DFT results

| Formula | System | Functional | Remark | C 1s binding energy (referenced to the vacuum level of the adsorbate-free surface, calibrated to one measured line) [eV] |
|---|---|---|---|---|
| trimethylsilylated α-cristobalite SiO₂(101) (2.4 OSiMe3/nm², 2.4 OH/nm²) | C atom (in C2H4O2; bonded to 3 H and C) of reacted acetic acid (turned into C3H7O2 (with CH3 from the slab, on Si)), areal coverage of 0.61 per square nanometer | PBEsol ΔSCF on r²SCAN+rVV10 geometries | its lab check passed, but had no case like this; one of several forms of this termination; other products may be lower | 289.82 |